Simulation summary

At the GGA-PBEsol level, B2 PdCu (space group Pm-3m, cubic) (at 10 gigapascals) shows an avg. Fermi velocity vF of 3.765 10⁵ m/s, a polarization-averaged intraband plasma energy of 6.223 eV and a ρ0λ averaged over transport directions of 8.014 10⁻¹⁶ Ω m².